Calculated properties

RPBE//r²SCAN+rVV10 gives the removal of one surface atom as GeCl(g) on germanium (100)-(2×1) with a single hydrogen on each dimer atom, after 4.7 H per nm² are replaced by chlorine (1.28 nm^2 surface supercell) (remark: not checked against measurements; an upper bound) a minimum removal energy over the sites sampled, any ligands coming from the surface of 3.35 eV.
RPBE//r²SCAN+rVV10 predicts that the removal of one surface atom as CH4(g) on 4H-SiC(000-1) terminated by one H per top-layer C atom, after adsorption of 8.1 H nm⁻² (0.98 nm^2 surface supercell) (remark: not checked against measurements; a rebuilt layer, which a real surface needn't reach; an upper bound; on the hexagonally stacked one of this polytype's two terraces) has a minimum removal energy over the sites sampled, any ligands coming from the surface of 0.23 eV.
rev-vdW-DF2//r²SCAN+rVV10 predicts that the removal of one surface atom as GeH2(g) on initially bare Si0.5Ge0.5(100), with buckled dimers (p(2×2)), after adsorbing 13.1 H per nm² (1.23 nm² cell) (remark: not checked against measurements; a rebuilt layer, which a real surface needn't reach; an upper bound; one random arrangement of the alloy) has a minimum removal energy over the sites sampled, any ligands coming from the surface of 2.73 eV.
rev-vdW-DF2//r²SCAN+rVV10 predicts that the removal of one surface atom as H2O(g) on fluorinated anatase TiO2(101), with 5.2 terminal F and 5.2 bridging F per nm², after adsorbing 5.2 HF per nm² (1.16 nm² cell) (remark: not checked against measurements; a rebuilt layer, which a real surface needn't reach; an upper bound) has a minimum removal energy over the sites sampled, any ligands coming from the surface of 2.42 eV.
r²SCAN+rVV10 predicts that the removal of one surface atom as SiI2(g) on I-covered Si(111) at 10.4 I atoms/nm², starting from the clean (2×2) reconstruction with adatoms and rest atoms (1.53 nm^2 surface supercell) (remark: not checked against measurements; a rebuilt layer, which a real surface needn't reach; an upper bound) has a minimum removal energy over the sites sampled, any ligands coming from the surface of 2.45 eV.
r²SCAN+rVV10 gives the removal of one surface atom as GaCl3(g) on GaN(0001) with 75% of the surface Ga atoms terminated by NH2 and 25% by NH3, after replacement of 5.7 NH2/nm² with Cl (1.05 nm^2 surface supercell) (remark: not checked against measurements; an upper bound; the polar slab has an unscreened field) a minimum removal energy over the sites sampled, any ligands coming from the surface of 6.37 eV.
HSE06//r²SCAN+rVV10 gives the removal of one surface atom as H2O(g) on restructured low-cristobalite SiO2(101) carrying NH2, after uptake of 0.6 HCl nm⁻² (1.63 nm^2 surface supercell) (remark: not checked against measurements; an upper bound; the surface is metastable, as it has a lower form) a minimum removal energy over the sites sampled, any ligands coming from the surface of 4.31 eV.
r²SCAN+rVV10 predicts that the removal of one surface atom as CF2(g) on diamond(111), with one H on each top C atom, after replacing 4.6 H per nm² by F (0.88 nm^2 surface supercell) (remark: not checked against measurements; an upper bound) has a minimum removal energy over the sites sampled, any ligands coming from the surface of 9.52 eV.